First-principles data

CuGaSnSe4 (I-4) by r2SCAN+rVV10 => elastic constant (C16) -0.4 GPa
Zn$_{3}$Ga$_{6}$Sn (Cmc2$_{1}$, no. 36) by DFT-r2SCAN => electrons per atom (filled shells, Sn 5s) 1.4, band centre from the Fermi level (filled shells, Sn 5s) -6.80 eV, electrons per atom (filled shells, Sn 5p) 2.4, band centre from the Fermi level (filled shells, Sn 5p) -3.33 eV
SrMg$_{5}$Ir$_{2}$ (Immm, no. 71) by DFT-r2SCAN => wavelength (dip in reflectance) 430 nm, reflectance (dip in reflectance) 47 %
Cu2NpI6 (C2/m) by r2SCAN+U+rVV10 => electrons per atom (filled shells, Cu 3d) 9.8, band centre from the Fermi level (filled shells, Cu 3d) -2.49 eV, electrons per atom (filled shells, Np 6d) 2.1, electrons per atom (filled shells, Np 5f) 4.1, band centre from the Fermi level (filled shells, Np 5f) -1.05 eV, electrons per atom (filled shells, I 5p) 5.2